[r²SCAN] open-framework Si (Si24) in Cmcm: net spin moment = 0.0 μ_B/atom
[r²SCAN] PdBr2 in R-3m: net spin moment = 0.0 μ_B/atom
[r²SCAN+rVV10] LiSbSe2 in C2/c: net spin moment = 0.0 μ_B/atom
[r²SCAN+rVV10] CoI2 in Pmc2_1: net spin moment = 0.0 μ_B/atom
[r²SCAN] Hf3TaC4 in Pm-3m: net spin moment = 0.0 μ_B/atom
[r²SCAN+U] TiSnO3 in R-3: net spin moment = 0.0 μ_B/atom
[GGA-PBE] rock-salt CaS in Fm-3m: net spin moment = 0.0 μ_B/atom
[r²SCAN] Cs3CrTe3 in P6_3/mcm (remark: the magnetic order is undecided): net spin moment = 0.4 μ_B/atom
[rev-vdW-DF2] ZrNF in Pmmn: net spin moment = 0.0 μ_B/atom
[r²SCAN] CsK3O(NO2)2 in Immm (remark: the magnetic order is undecided): net spin moment = 0.0 μ_B/atom
[GGA-PBE] Ruddlesden–Popper Sr3V2O7 in I4/mmm: net spin moment = 0.0 μ_B/atom
[r²SCAN+U] KAgNiF6 in F-43m: net spin moment = 0.0 μ_B/atom
[r²SCAN] KSrAs in P-62m: net spin moment = 0.0 μ_B/atom
[GGA-PBE] PbSeO3 in Cc: net spin moment = 0.0 μ_B/atom
[GGA-PBE] Lu2NiIr3 in R-3m: net spin moment = 0.0 μ_B/atom
[r²SCAN] LuAg2Si2 in I4/mmm: net spin moment = 0.0 μ_B/atom